DFT results

Q: What does DFT (r2SCAN) give for an In atom (bonded to 5 O; 3.96 Å from the defect) at an O vacancy (charge 0; the missing O was bonded to 2 In, 1 Ga and 1 Zn; nearest metals In at 2.1 Å, Zn at 2.2 Å, In at 2.3 Å, Ga at 2.4 Å and Zn at 3.3 Å) in amorphous InGaZnO4 (remark: not checked against measurements; a learned potential made the glass; with the core hole its sign may differ)?
A: The initial-state ΔBE(In 1s) vs. the In mean in the defect-free film is -0.16 eV and the initial-state indium 1s core-electron binding energy minus that of the same atom without the defect is 0.01 eV.